According to HSE06, W4S5Se3 (Pm) has a theoretical largest spacing between adjacent energy levels near the Fermi level of 1.387 eV and a theoretical energy gap between occupied and unoccupied states of 1.387 eV.
At the PBE level, a Se substitutional on P (Se(P)) in GaInP2 (C2/m) (on 1 of 18 sublattice sites) shows a substitutional energy of -1.0 eV.